Simulation summary

formula & case & method & d$_{min}$(Cl_ads-Y_surf) [angstrom] & d$_{min}$(Ta_ads-O_surf) [angstrom] & maximum adsorption-induced Ta–Cl bond length change [angstrom] \\
\hline
TaCl$_5$* on bixbyite Y$_2$O$_3$(111) fluorinated with 3.1 bridging F per nm² & not dissociated, surface concentration 0.52E14 cm-2 & r2SCAN+rVV10 & 2.77 & 1.91 & 0.295 \\